1. Cu (Fm3̄m), substitutional Te on the Cu site at the maximum of the generalized stacking fault energy (GSFE) curve for 1/2[11̄0] slip on the (110) plane: r²SCAN tellurium Bader net charge at the nearest site to the fault plane -0.10 e, shortest interatomic distance from Te at the site adjacent to the fault plane (closest site) 2.469 Å, QTAIM charge of Te at a site remote from the fault -0.15 e, Te nearest-neighbour distance far from the fault plane 2.625 Å, relaxation volume Ω_rel in the bulk-like region distant from the fault 13.1 Å^3
2. Ru (Fm3̄m), Ru-site Te at the (111) ISF: r²SCAN (VASP) tellurium Bader net charge at the nearest site to the fault plane 0.2 e, distance from Te on the site closest to the fault plane to its nearest Ru neighbor 2.729 Å, Te off-site displacement (site nearest the fault plane) 0.06 Å, QTAIM charge of Te at a site remote from the fault 0.1 e, shortest Te–Ru bond length far from the fault 2.764 Å, off-center displacement of Te far from the fault 0.00 Å
3. Sb2Te3 (R-3m), tetradymite structure: r²SCAN+rVV10 Bader charge of Te (on the site beside 3 Sb) -0.34 e, Bader charge of Sb (on the site beside 6 Te) 0.59 e, Bader charge of Te (on the site beside 6 Sb) -0.49 e
4. Al (Fm3̄m), cleavage fracture on a (111) plane decorated with Te_Al substitutional defects, Te at the cleaved surface after relaxation, Te areal density 3.63 nm⁻², i.e. 1 per 4 in-plane primitive cells, uncharged cell, interlayer spacing 2.30 Å at the cut: r²SCAN q_Bader(Te) -1.22 e, shortest Te-Al interatomic distance 2.698 Å, Te height above the topmost host atom 1.40 Å
5. gaseous bis(tert-butyl)tellurium (Te(tBu)2), Te atom (bonded to 2 C), isolated molecule: r²SCAN on r²SCAN+rVV10 geometries ground-state Bader charge of Te 0.26 e, Bader charge of Te with the core hole (hole charge included) 0.34 e
6. CdS (P6₃mc), tellurium on a sulfur site at an I2-type (0001) stacking fault, q = 0: r²SCAN tellurium Bader net charge at the nearest site to the fault plane -0.63 e, shortest interatomic distance from Te at the site adjacent to the fault plane (closest site) 2.772 Å, QTAIM charge of Te at a site remote from the fault -0.64 e, Te nearest-neighbour distance far from the fault plane 2.773 Å, relaxation volume Ω_rel in the bulk-like region distant from the fault 16.6 Å^3
7. gaseous diethyltellurium (TeEt2), Te atom (bonded to 2 C), isolated molecule: r²SCAN on r²SCAN+rVV10 geometries ground-state Bader charge of Te 0.33 e, Bader charge of Te with the core hole (hole charge included) 0.47 e
8. Ta (Im-3m), Te on Ta's site at the top of the slip by 1/2[1-11] on (110): r²SCAN tellurium Bader net charge at the nearest site to the fault plane -1.07 e, shortest interatomic distance from Te at the site adjacent to the fault plane (closest site) 2.862 Å, QTAIM charge of Te at a site remote from the fault -1.05 e, Te nearest-neighbour distance far from the fault plane 2.926 Å, relaxation volume Ω_rel in the bulk-like region distant from the fault 2.9 Å^3
9. GaN (P6₃mc), tellurium on a nitrogen site at an I1-type (0001) stacking fault, q = +1: r²SCAN tellurium Bader net charge at the nearest site to the fault plane -0.67 e, shortest interatomic distance from Te at the site adjacent to the fault plane (closest site) 2.425 Å, QTAIM charge of Te at a site remote from the fault -0.68 e, Te nearest-neighbour distance far from the fault plane 2.426 Å
10. Nb (Im-3m), Te on Nb's site at the coherent twin boundary on (112), after sliding sideways from the ideal structure: r²SCAN tellurium Bader net charge at the nearest site to the fault plane -1.10 e, shortest interatomic distance from Te at the site adjacent to the fault plane (closest site) 2.88 Å, QTAIM charge of Te at a site remote from the fault -1.10 e, Te nearest-neighbour distance far from the fault plane 2.922 Å, relaxation volume Ω_rel in the bulk-like region distant from the fault 2.5 Å^3
11. GaP (F4̄3m), P-site Te at the (111) ISF, q = +1: r²SCAN (VASP) tellurium Bader net charge at the nearest site to the fault plane -0.5 e, distance from Te on the site closest to the fault plane to its nearest Ga neighbor 2.649 Å, Te off-site displacement (site nearest the fault plane) 0.01 Å, QTAIM charge of Te at a site remote from the fault -0.5 e, shortest Te–Ga bond length far from the fault 2.645 Å, off-center displacement of Te far from the fault 0.00 Å